Computed values

r2SCAN run on Cs2BaSn2S4 (C2/m), (010) surface, 4.1 Å film finished: CBM depth below vacuum = 2.46 eV
HSE03 run on monoclinic ordered Sn0.8Ge0.2Se2 (C2/m), free-standing 2D crystal, thickness of 2 layers finished: CBM depth below vacuum = 5.37 eV
HSE12s run on Ba2Si (Pnma), (001) surface, 19.9 Å film (remark: doubtful: the run may have ended in a false, metastable or unconverged electronic or spin state) finished: CBM depth below vacuum = 1.88 eV
TASK run on tetragonal FrLiHgSe2 (I-4m2), (100) surface plane, 6.6 Å slab finished: CBM depth below vacuum = 2.83 eV